First-principles data

r2SCAN gives an In atom (bonded to 5 O and 1 H; to 5 O without the defect; 1.90 Å from the defect) at interstitial H (charge -1; as H on metal; nearest metals Zn at 1.8 Å, In at 1.9 Å, Zn at 2.7 Å, Ga at 2.7 Å and In at 2.8 Å) in amorphous InGaZnO4 with a low mass density of 5.24 g cm⁻³ (remark: such values missed their lab check, which had only other elements; a learned potential made the glass; usually not the lowest form at this charge; includes a lasting rearrangement of the glass; the sign means little, as η is near 1) a ¹¹⁵In NQCC (C_Q) of 183 MHz and an electric field gradient asymmetry parameter of 0.91.
r2SCAN molecular dynamics gives a primary knock-on carbon atom in cubic C (Fd-3m, #227) (primary knock-on atom with 4 bonds to C, directed along [-1 0.19 0], 47° from head-on with a bonded neighbor, aimed 0.7 Å wide of the C atom 3.5 Å ahead, 184-atom system at 0 K) (remark: not checked against measurements; from the kinematics of one head-on collision with a free atom) a minimum incident Xe ion energy to transfer the threshold displacement energy (any surviving defect) of 111 eV and a minimum incident electron energy to transfer the threshold displacement energy (any surviving defect) of 162 keV.
HSE06 predicts that near-interfacial V_O defect with one F atom added, a-SiO2 on a-InGaZnO4 (0.7 Å deep in a-InGaZnO4, measured from interface 2) (remark: one site in one model; a lower structure may be missing; not checked against measurements) has an E_reaction (passivation, F2 reservoir) at E_F = E_midgap of amorphous InGaZnO4, negative for exothermic of -2.93 eV and a passivation reaction energy with HF as source and 1/2 H2 as by-product, E_F at mid-gap of amorphous InGaZnO4 (negative if exothermic) of -0.03 eV.
r2SCAN gives the Co–vacancy pair moving on the Nb sublattice in Nb (path: the lowest for long-range travel) (remark: an unconfirmed saddle; the same calculation in PBEsol missed its lab check) a lowest principal component of the activation elastic dipole tensor, transition state minus the orientation average of the ground state (positive if the crystal expands) of -1.6 eV, a middle eigenvalue of ΔP = P_saddle − ⟨P_ground state⟩, with ⟨ ⟩ the average over orientations (positive for lattice expansion) of 5.0 eV and a largest eigenvalue of ΔP_ij = P_ij(saddle) − ⟨P_ij(ground state)⟩ averaged over orientations (positive for lattice expansion) of 5.0 eV.
r2SCAN+rVV10 gives ilmenite-type LaInO3 (stress-free, space group R-3) (remark: not checked against measurements; the ilmenite-type cell's phonons weren't tested) a mean lanthanum–ligand distance of 2.414 Å, an effective coordination number (ECoN) of La of 5.6, a mean indium–ligand distance of 2.200 Å and an effective coordination number (ECoN) of In of 5.9.
r2SCAN+rVV10 gives w-AlN:Gd with Gd at 16.7% of cation sites ((0001)-oriented film at +2% biaxial strain, single Al40Gd8N48 special quasirandom structure, monodomain) a clamped-ion piezoelectric coefficient e33 of -0.43 C/m2, an ionic contribution to the piezoelectric coefficient e33 of 2.39 C/m2 and a C33 (clamped-ion) of 386 GPa.
r2SCAN ΔSCF on r2SCAN+rVV10 geometries gives a C atom (bonded to O and 2 C, and to O of the surface) of intact adsorbed acetone on a-HfO2 (6.7 OH/nm²) (adsorbed at a surface density of 0.84 × 10¹⁴ per cm²) (remark: its lab check passed, but had no case like this; one small patch, and a learned potential made the glass; a bond of the surface opens) a C 1s core-electron binding energy (CEBE) from the adsorbate-free substrate's vacuum level on a scale anchored to one measured line of 292.54 eV.
PBE0-D3(BJ)//ωB97X-D3(BJ) predicts that the electron-induced loss of a singly charged hydrogen cation from gas-phase AlH2F leaving neutral AlHF and 2 free electrons (remark: not checked against measurements) has an E_th (thermochemical, 0 K) of 17.01 eV.
ωB97X-D3(BJ) gives gaseous IrCp(SMe2)⁺ (doublet, cation of: (cyclopentadienyl)(dimethyl sulfide)iridium) an energy of zero-point vibrations of 4.450 eV.
RPBE//rev-vdW-DF2 predicts that CH2CHC(O)CHCHCHCH(ads) → CH2CHC(O)CHCHCHC(ads) + H(ads) on the Ni(111) surface (remark: not checked against measurements; close to its periodic image, so may depend on the cell's size) has a reaction energy with each species adsorbed separately of 0.03 eV.
ωB97X-D3(BJ) gives gaseous AlCpCl2⁻ (doublet, rearranged, anion of: dichloro(cyclopentadienyl)aluminium) a shortest d(Al–C) of 2.088 Å and a shortest d(Al–Cl) of 2.211 Å.
r2SCAN+rVV10 gives the band of the antisymmetric C-H stretch of CH2 bonded to C and N (2 modes per cell) at the reacting site after the step O-H* + Hf(NEtMe)4 → O-Hf(NEtMe)3* + HNEtMe on amorphous SiO2 with 4.1 OH per nm² (1.5 nm² cell) (remark: such values missed their lab check in r2SCAN+rVV10; one small patch, and a learned potential made the glass; the product may have lower forms) a ν̃_harm of the band's lowest-wavenumber component of 2961 cm⁻¹ and an upper end of the band's harmonic frequency range of 2966 cm⁻¹.